TiPb2O4 [P4_2/mbc, #135]; r2SCAN (remark: without LO-TO splitting); highest phonon wavenumber at q = 0 (without LO–TO splitting): 656 cm⁻¹